* Si5C3 (#6): GFN1-xTB (tight binding) average DOS within approximately ±0.2 eV of the Fermi level 0.120 states/eV per atom